Calculated properties

CsN$_{2}$O$_{6}$Tl (R3m) was studied in r2SCAN (remark: without LO-TO splitting), where its highest optical phonon frequency at Γ equals 1377 cm-1.

Within r²SCAN, for the best-conducting or the mean polarisation, Sb$_{2}$Th (P4/nmm) (remark: above a zero of ε1 at 1.64 eV that is too damped to count) is found to have a lowest plasmon energy ħω_p (highest-conductivity or averaged polarization) of 15.17 eV.

Within HSE06, Al$_{2}$CaSi$_{2}$ (P$\bar{3}$m1) is found to have an E$_{g}$^HSE06 of 0.00 eV. As measured, it has a band gap of 0 eV (Al2CaSi2 type, a metal, no gap).

Li4Mn2CuAs3 (P63/mmc) was studied in r2SCAN, where its splitting between the top two valence bands at the VBM equals 0.00 eV, its minimum energy separation to the next conduction band for states near the CBM equals 0.00 eV, its minimum VB1–VB2 splitting over states near the VBM equals 0.00 eV, its magnitude of the exchange splitting of the conduction band edge equals 0.00 eV and its magnitude of the exchange splitting of the valence band edge equals 0.00 eV.

Within r²SCAN+U, averaged at 300 K, spinel Cr$_{2}$HgO$_{4}$ is found to have a direction-averaged hole mass of 5.48 m_0.

ThIn (Cmcm) was studied in r2SCAN, where its formation energy from the elements equals -0.39 eV per atom.

Li$_{2}$Se (Pnma) was studied in r²SCAN+D4, where its formation energy from the elements equals -1.38 eV per atom. In experiments on Li2Se (Fm-3m), the formation enthalpy is -420.1 kJ/mol (298 K).

Within r²SCAN+rVV10, S$_{4}$SiSn$_{2}$ (P2/c) is found to have an electron band mass of 0.58 m_0.

Within HSE06, GaP$_{3}$SnZn (Cc) is found to have a cell volume per atom of 22.0 Å3/atom.

Ni$_{4}$P$_{7}$Si (P1) was studied in r2SCAN (remark: the magnetic order is undecided), where its net spin moment equals 0.07 μB per atom.

BaSb$_{2}$Te$_{5}$ (P4/mmm) was studied in r2SCAN, where its formation energy from the elements equals -0.37 eV per atom.

Within r2SCAN, half-Heusler ScAuSn (F-43m) is found to have a ρ of 8.87 g/cm3, a decomposition energy (negative if stable) of -167 meV per atom and a cohesive energy E$_{c}$ of 4.42 eV per atom.